At the revPBE level, cubic ordered Sr0.5Ca0.5SnO3 (Fm-3m) (remark: doubtful: the cell and its end members may not have kept one structure) shows an energy of mixing from CaSnO3 and SrSnO3 in the Pm-3m structure of 1.408 meV/atom.